DFT results

* In2AlP3 (space group I-4m2): r2SCAN+rVV10 energy of formation -0.5 eV per atom
* NiMnP2O7 (space group C2): r2SCAN+U, with HSE06's ε∞ highest vibration at Γ, with the longitudinal shift 1219 cm⁻¹
* Ba2HfS4 (space group I4/mmm): r2SCAN density 4.99 g/cm³, energy above competing phases -3 meV/atom, cohesive energy 5.42 eV/atom
* lanthanum tungsten nitride (LaWN3) (space group R3c), temperature: 300: PBEsol lattice thermal conductivity in its best direction at 300 K by the Boltzmann equation in PBEsol 6.44 W/(m K), mean lattice thermal conductivity with one isotope of each element at 300 K by the Boltzmann equation in PBEsol 6.40 W/(m K), share of the heat-carrying phonons' scattering that is by four-phonon collisions at 300 K by the Boltzmann equation in PBEsol 5.9 %, free path beyond which half of the heat is carried at 300 K by the Boltzmann equation in PBEsol 10.2 nm, lattice thermal conductivity along a at 300 K by the Boltzmann equation in PBEsol 6.44 W/(m K), lattice thermal conductivity along b at 300 K by the Boltzmann equation in PBEsol 6.44 W/(m K)
* ordered Sc3Se0.5S1.5 (space group P2_1/m): r2SCAN shear modulus 46 GPa, Young's modulus 117 GPa
* MgTaN2 (space group R-3m): r2SCAN+DMFT at 600 K with no U on the anions weight of the conductivity under 0.5 eV by DMFT, as a share of the bands' 95 %, daylight transmittance of a 10 nm film by DMFT 89.7 %, solar absorptance of a metal's flat surface by DMFT 47 %, absorption coefficient at 633 nm by DMFT 18.4 per μm, reflectance at 633 nm by DMFT 54 %, paramagnet's gap in DMFT's optics 0.0 eV
* Mg2VO3 (space group P-3m1): Meep, on r2SCAN+U with the gap of HSE06 wire grid's extinction ratio at 193 nm 2.2 dB, wire grid's transmittance at 193 nm 84 %
* CuZn7 (space group Fm-3m): r2SCAN ratio of the second-greatest to the greatest of the three principal plasma energies 1, share of sunlight that a flat surface absorbs 13 %, transmittance of daylight through a film 10 nm thick 18 %, plasmonic quality −ε1/ε2 at 633 nm 2.53, reflectance at 633 nm 89 %, contrast of the reflectance between polarisations at 633 nm 0 points
* Ag2SiF6 (space group C2/m): r2SCAN net moment 0.0 μB per atom
* Ruddlesden–Popper Na2Gd2Ti3O10: r2SCAN energy of formation -3.2 eV per atom
* Tm10In3Sb3 (space group P-62m): r2SCAN+rVV10, for the best-conducting or the mean polarisation (remark: above a zero of ε1 at 0.39 eV that is too damped to count) energy of the lowest plasmon for the best-conducting or the mean polarisation 13.97 eV
* MgInCrS4 (space group Imma): HSE06 calculated band gap 2.5 eV
* Y6C2N (space group C2/m): optB86b-vdW density 4.84 g/cm³
* RhAuBi4 (space group P2_1/c): r2SCAN+rVV10 mean ε2 of the transitions between bands from 800 to 2500 nm 56.4, mean absorption of a small sphere in water from 700 to 1350 nm 3.08 μm² per μm³, mean absorption of a small sphere in water from 400 to 700 nm 11.6 μm² per μm³
* Nb8Os (110) surface (space group I4/mmm): r2SCAN work function 4.6 eV
* DyAgIn2 (space group I4/mmm): r2SCAN with the coupling to phonons Sommerfeld coefficient γ in r2SCAN 3.58 mJ/(mol K²)